First-principles data

TiY₈ in I4/mmm by DFT (PBEsol) → min. optical phonon freq. at Γ (imag. as negative) 80.78 cm^-1
Ga₂PtIrBa (100) surface in P4/nmm, film 8.7 angstroms in thickness by r2SCAN+SOC → average DOS within approximately ±0.2 eV of the Fermi level 0.466 states/eV per atom
Ga₄CuNi₂Y (11-20) surface in R-3m, film 6.1 angstroms in thickness by HSE06 hybrid DFT → theoretical bandgap energy 0.0 eV
In₃Pd₄MgBa₂ in C222 by HSE03 → average DOS within approximately ±0.4 eV of the Fermi level 0.466 states/eV per atom